Task: estimate the r2SCAN meta-GGA result for H impurity at the coincidence-matched Rh(111)/Ta(110) (bcc) heterointerface (lowest-energy site, 1 solute atom per 0.75 nm², 6:5 coincidence of surface unit cells, 19.5° in-plane rotation, Ta strained by -0.4% and -2.4%) (remark: an idealized interface, with no sites tried inside the Ta).
Answer: solute-to-nearest-Rh distance for the H solute 1.81 Å, solute-to-nearest-Ta distance for the H solute 2.09 Å, Bader charge of solute H -0.35 e and Voronoi volume of the H solute 8.9 Å3